DFT results

When Mo2S3Se [P-6m2] (P-6m2 order with 15% unlike pairs) is calculated with GFN1-xTB (tight binding) (remark: doubtful: it relaxed to a cell whose proportions differ from the given one's by over 8%), the configurational energy (P3m1 ordering taken as zero) is -7.767 meV per atom.
We ran PBE on Mo₂SSe₃ [P6̄m2, #187] (remark: doubtful: it includes the strain energy of another functional's geometry) and found that its configurational energy (P3m1 ordering taken as zero) is 2.584 meV per atom.
We ran HSE06 on Sn3S2Se4 [P-3m1] (P-3m1 order with 17% unlike pairs) (remark: doubtful: it includes the strain energy of another functional's geometry) and found that its configurational energy (P3m1 ordering taken as zero) is 0.197 meV per atom.
We ran LDA on Hf₂ZrMoN₄ [P6̄m2, #187] (P6̄m2 atomic arrangement with 14% mixed pairs) (remark: doubtful: it includes the strain energy of another functional's geometry) and found that its configurational energy (P3m1 ordering taken as zero) is 2.971 meV per atom.
When HfTaNbC₃ [P3̄m1, #164] (P3̄m1 atomic arrangement with 33% mixed pairs) is calculated with PBEsol (remark: doubtful: it includes the strain energy of another functional's geometry), the configurational energy (P3m1 ordering taken as zero) is 2.158 meV per atom.
We ran PET-MAD-S 1.6+D3(BJ) (machine-learned potential) on Sn₂SSe₃ [P3̄m1, #164] (P3̄m1 atomic arrangement with 25% mixed pairs) and found that its configurational energy (P3m1 ordering taken as zero) is 0.529 meV per atom.
We ran rev-vdW-DF2 on W₂S₃Se [P6̄m2, #187] (P6̄m2 atomic arrangement with 20% mixed pairs) and found that its configurational energy (P3m1 ordering taken as zero) is 0.674 meV per atom.
We ran r²SCAN+SOC on HfWVC₃ [P3̄m1, #164] (P3̄m1 atomic arrangement with 33% mixed pairs) (remark: doubtful: it includes the strain energy of another functional's geometry) and found that its configurational energy (P3m1 ordering taken as zero) is 5.628 meV per atom.